RbGaTe2 [I4/mcm] by BEEF-vdW → hole mass (harmonic mean over directions) 0.723 m_e
SrMgZn2Ge2 [P-3m1] by DFT (r2SCAN) → lattice constant a 4.269 Å, lattice constant c 7.906 Å, density 5.163 g/cm³, mean distance to the nearest neighbour 2.681 Å
BaSr2PbSb2O [I4mm] by v2-sregTM → mean electron effective mass 0.38 electron masses
TiAs [P-6m2], -3% biaxial strain in the (0001) plane by DFT (r2SCAN) → volume 16.9 Å³ per atom
NaHS [P21/m] by hybrid DFT (HSE06) → lowest optical phonon at the zone centre (negative if imaginary) 81.29 cm⁻¹
GaAlBAs3 [Imm2] by DFT-PBEsol → mean electron effective mass 0.33 electron masses
Ag2TlBiCl6 [R3], +3% biaxial strain in the (0001) plane, other dimensions held by DD-PBE0 → calculated smallest direct gap 5.035 eV
Ca2Pt2CoNiP4 [C222] by DFT-PBEsol → bulk modulus 132 GPa